Within v2-sregTM, As3B5InP3 (space group Cm) is found to have a mean density of states in a window of roughly ±0.4 eV centred on EF of 0.114 states/eV per atom.